{"formula": "Hg₄TeSe₃", "sg": "P4̄3m", "xc": "PET-OMAD-S (machine-learned potential)", "Hill shear modulus [GPa]": 13.78, "Young's modulus E in the Hill approximation [GPa]": 37.68, "Γ-point frequency of the computational cell's topmost phonon branch [cm⁻¹]": 161.6, "HgTe–HgSe mixing energy (F4̄3m endmembers as reference) [meV/atom]": 7.097, "Voigt-Reuss-Hill Poisson ratio ν_VRH": 0.367, "polycrystalline longitudinal sound velocity [km s⁻¹]": 2.864}
{"formula": "K₄HfCS₆", "sg": "Imm2", "case": "(010) face, 11.3 Å film", "xc": "r2SCAN", "average nearest-neighbor distance [Å]": 2.379, "separation of the film's two opposite outermost atomic planes [Å]": 10.07, "shortest interatomic distance [Å]": 1.726}
{"formula": "Ge₂SiN₄", "sg": "Pm", "xc": "PET-OMAD-S (machine-learned potential)", "formation energy [eV per atom]": -0.5}
{"formula": "Ga2AlAs3", "sg": "Imm2", "case": "(100) surface, 4.1 Å film", "xc": "PBE", "ionisation energy [eV]": 5.4}
{"formula": "rock-salt rubidium fluoride", "case": "(001) face, 17.2 Å film", "xc": "r2SCAN", "surface energy per unit area [J/m2]": 0.2}
{"formula": "In3AsSb2", "sg": "Imm2", "case": "(010) surface, 20.3 Å film", "xc": "r2SCAN", "electron affinity (EA) [eV]": 4.4}
{"formula": "CeRu₂Si₂", "sg": "I4/mmm", "case": "(100) face, 4.2 Å film", "xc": "PBEsol", "average DOS within approximately ±0.2 eV of the Fermi level [states/eV per atom]": 0.795}
{"formula": "CdZrN₂", "sg": "R3̄m", "xc": "PBE", "direction-averaged hole mass mh (harmonic mean) [m₀]": 0.604}